r2SCAN run on La₂CoNiO₆ (space group R-3) finished: lattice parameter a = 5.477 Å, unit cell dimension c = 13.10 Å, density = 7.193 g/cm^3, average nearest-neighbour interatomic distance = 2.013 Å, minimum distance between any two atoms = 1.896 Å